First-principles data

SnGeSi6 in Pmm2, In substituting for Ge, 1 in 4 / PBEsol (remark: doubtful) / substitution energy E_sub 1.0 eV
monoclinic TiSn3S4Se4 in Pm, Sn-site Al (Al_Sn) (site 3 of 3), 1 in 6 / PET-OMAD-S (machine-learned potential) (remark: doubtful: it includes the strain energy of another functional's geometry) / substitution energy E_sub -0.7 eV
tetragonal MgYPd2 in P4/mmm, Mg-site Sn (Sn_Mg), 1 in 8 / HSE06 (remark: doubtful: it includes the strain energy of another functional's geometry) / substitution energy E_sub 0.1 eV
cubic antiperovskite La3AlN, Al-site Ge (Ge_Al), 1 in 8 / MS-PBEl (remark: doubtful: it includes the strain energy of another functional's geometry) / substitution energy E_sub -0.8 eV
monoclinic Ga6N3P2As in Pm, Ga-site Zn (Zn_Ga) (site 4 of 6), 1 in 12 / r2SCAN+D3(BJ) / substitution energy E_sub 0.6 eV
cubic CuAl2O4 in Fd-3m, Cu-site Sc (Sc_Cu), 1 in 4 / PBEsol / substitution energy E_sub -7.5 eV
tetragonal ordered Mg0.4Cd0.6S0.8Te0.2 in I-4m2, Cd-site Au (Au_Cd) (next to 4 S), 1 in 15 / LDA (remark: doubtful: it includes the strain energy of another functional's geometry) / substitution energy E_sub 2.3 eV
Mg3MoO6 in R3, Sb substituting for Mg (site 1 of 3), 1 in 21 / rev-vdW-DF2 (remark: doubtful: it includes the strain energy of another functional's geometry) / substitution energy E_sub 5.4 eV